{"compound": "RhCo", "space_group": "R-3m", "method": "PW91", "total magnetic moment per atom [μB/atom]": 1.08}